formula, case, method, remark, potential energy change ΔE_pot from the resting slab and far-off projectile [eV]
"(100) surface of silicon, initially bare with p(2×2) buckled dimers, after addition of 13.5 fluorine atoms per square nanometer", "one impact of a neutral 5 eV H atom, θ = 0°, aim point 0.1 Å from the topmost Si atom, impact parameters 1.30 Å to F at 0.8 Å above the top and 1.50 Å to F at 0.6 Å above the top, T = 0 K, at peak force on the projectile", PBEsol on r2SCAN geometries, "not checked against measurements; one trajectory, not a mean", 3.97